First-principles data

Q: What does PBEsol on r2SCAN+rVV10 geometries give for a (110)-stacked superlattice of perovskite-structured SrTiO3 and SrZrO3 (alternating slabs 3 and 1 cation planes thick, cell and ions relaxed without stress, sp. gr. P21, pseudocubic axes ordered a ≤ b) (remark: this method missed its lab check)?
A: The optical dielectric constant along the a axis is 5.68, the high-frequency relative permittivity ε_∞ in the b direction is 5.73 and the ε^∞_cc is 5.31.

Task: estimate the PBEsol on HSE06 geometries result for Rh(Ti) in antiferrodistortive SrTiO3 (charge +1, spin 1, about C1 symmetry, nucleus: Rh with 6 O at 1.86 to 1.99 Å, part of the defect and with the most spin) (remark: transition-metal guests' couplings missed their lab check; some of the distortion may be the host's own; the orbital term is left out, and may be large).
Answer: Fermi contact hyperfine coupling of ¹⁰³Rh 22.5 MHz and anisotropic ¹⁰³Rh hyperfine constant b (A∥ = a + 2b) -9.07 MHz

Q: What does PBEsol on r2SCAN geometries give for an additional molybdenum atom in the amorphous Ga2O3 matrix (averaged over cells with only the lowest-energy site of each counted) (remark: not checked against measurements; a learned potential made the glass; charge or spin leaves the guest in some cells; this method may prefer other sites; an electronic state is unsure; a charge between them is left out, as it didn't stay on the guest; inside a band)?
A: The (3+/0) thermodynamic transition level above the valence band edge is 2.20 eV.

Q: What does r2SCAN give for vacancy-trapped carbon in hexagonal Re (P63/mmc) (equilibrated vacancies, P_CH4 = P_H2 = 1 bar, provided no compound phase forms) (remark: not checked against measurements)?
A: The log₁₀ solubility of C (C/host atomic ratio) at 100 °C is -44.6, the log₁₀ solubility of C (C/host atomic ratio) at 400 °C is -22.1 and the log₁₀ solubility of C (C/host atomic ratio) at 800 °C is -11.4.

Q: What does rev-vdW-DF2 on r2SCAN+rVV10 geometries give for one Si atom on free-standing graphene with a single C vacancy whose 3 rim atoms are replaced by N (at the transition state for passing through)?
A: The total m_spin is 0.79 μB.

Task: estimate the DD-PBE0 on HSE06 geometries result for the B(Ga)–Mn(Ga) complex in wurtzite GaN (P63mc) (charge -1, spin 5/2, about C1 symmetry, nucleus: B with 4 N at 1.58 to 1.70 Å, part of the defect, 3.13 Å from the atom with the most spin).
Answer: isotropic ¹¹B hyperfine coupling constant 1.99 MHz, ¹¹B anisotropic hyperfine constant b (A∥ = a + 2b) 0.81 MHz, boron-11 quadrupole coupling constant (QCC) -0.69 MHz and spin-up minus spin-down electron count in the atom's Voronoi cell 0.010 electrons

Task: estimate the HSE06 on r2SCAN geometries result for a Ga atom (neighbours O at 1.82, 1.87 and 1.88 Å; H at 1.54 Å; nearest metal Ga at 2.72 Å; 1.54 Å from the defect) at an O vacancy with one H 3.5 Å away (charge -1; as H on metal; the missing O was bonded to 2 Ga and 1 Zn; the metals nearest to the vacant site are Ga at 1.3 Å, Ga at 1.8 Å, Zn at 2.1 Å, Ga at 3.2 Å and Ga at 3.5 Å) in amorphous Ga-Zn oxide (Ga:Zn = 2:1) (remark: such values missed their lab check; a learned potential made the glass; metals trap two of the electrons).
Answer: nuclear quadrupole coupling constant C_Q of ⁷¹Ga -26.7 MHz and electric field gradient asymmetry parameter 0.30

Task: estimate the LAK on r2SCAN geometries result for an O atom (of a hydroxyl; neighbours Ga at 1.91 Å (which has 4 O), In at 2.25 Å (5 O), Zn at 2.45 Å (5 O); H at 0.982 Å; 0.98 Å from the defect) at interstitial H (charge +1; as a hydroxyl; nearest metals Ga at 2.5 Å, In at 2.7 Å, In at 2.9 Å, Zn at 3.1 Å and Ga at 3.1 Å) in amorphous phase of In-Ga-Zn-O with 2:3:1 cation stoichiometry (remark: such values missed their lab check; a learned potential made the glass).
Answer: ¹⁷O NMR quadrupolar coupling parameter C_Q -5.53 MHz and electric field gradient asymmetry parameter 0.72